{"compound": "wurtzite AlSb", "method": "PBE", "calculated lowest direct bandgap [eV]": 0.960, "measured": "AlSb (F-43m): smallest direct gap = 2.22 eV (300 K)"}
{"compound": "trigonal GaN2Sc", "space_group": "P3m1", "method": "LDA", "effective mass of electrons [m_e]": 0.27}
{"compound": "tetragonal Br3Li6N", "space_group": "I4/m", "system": "-4.5% uniaxial strain along [100], other dimensions held", "method": "PBE", "average nearest-neighbor distance ⟨dNN⟩ [Å]": 2.130, "minimum first-shell coordination distance d_min of Li [Å]": 1.899, "longest Li–X distance (X = first-shell neighbor) [Å]": 1.916}
{"compound": "orthorhombic FeMnNiPd", "space_group": "Pmm2", "method": "LDA", "mean density of states in a window of roughly ±0.2 eV centred on EF [states/eV per atom]": 1.319, "average electron speed at the Fermi level [10⁵ m/s]": 2.025, "spin polarization P close to the Fermi level [%]": 35.45, "maximum atom-resolved spin moment [μB]": 2.383}
{"compound": "cubic C3GeSn4", "space_group": "P-43m", "method": "PBE", "calculated bandgap [eV]": 0.0}
{"compound": "tetragonal ClHTl2", "space_group": "P4/mbm", "method": "PBEsol", "calculated bandgap [eV]": 0.8}
{"compound": "inverse perovskite Ba3OPb", "method": "HSE06", "calculated bandgap [eV]": 0.0}
{"compound": "GeSeSnTe", "system": "two-dimensional crystal, +1.6% uniaxial strain in its plane, at right angles to a shortest lattice vector", "method": "PBE+D3(BJ)", "remark": "doubtful", "ionization potential [eV]": 4.3}